Computed values

Within ωB97M-V/SMD//B3LYP-D4, hydrolysis of the Ga–As bond in the GaAs cluster model Ga(OH)2(H2O)-AsH2 by H2O in aqueous solution (neat H₂O, hydrolytic route, 2 added explicit H₂O) (remark: this method missed its lab check; includes the metal's uptake of water; the metal may hold too few waters) is found to have an electronic energy of the reactant complex relative to the separated reactants of -61.3 kJ/mol, an electronic energy of the first transition state relative to the separated reactants (H transfer) of 29.4 kJ/mol, an electronic energy of the intermediate relative to the separated reactants (with the bond whole and no new group other than water on the metal) of -16.3 kJ/mol, an electronic energy of the second transition state relative to the separated reactants (Ga-As breaks) of -25.0 kJ/mol and an electronic energy of the product complex relative to the separated reactants of -36.5 kJ/mol.
Within ωB97M-V/SMD//B3LYP-D4, the Hf-O bond-breaking reaction in wet etching of Hf silicate by aqueous HF (cluster model HfF3-OSi(OH)3) (3 additional explicit water molecules, 1 M etchant, pathway in which the metal first binds the incoming group) (remark: this method missed its lab check; includes the metal's uptake of water; the metal may hold too few waters; forms with a further bridge, which can be much lower, were left out) is found to have an electronic energy of the reactant complex relative to the separated reactants of -142.4 kJ/mol, an electronic energy of the first transition state relative to the separated reactants (Hf-F forms) of -108.2 kJ/mol, an electronic energy of the first intermediate relative to the separated reactants (with the bond whole and a new group other than water on the metal) of -103.7 kJ/mol, an electronic energy of the second transition state relative to the separated reactants (H transfer) of -104.0 kJ/mol, an electronic energy of the second intermediate relative to the separated reactants (with the bond whole and a new group other than water on the metal) of -156.1 kJ/mol and an electronic energy of the third transition state relative to the separated reactants (H transfer) of -148.5 kJ/mol.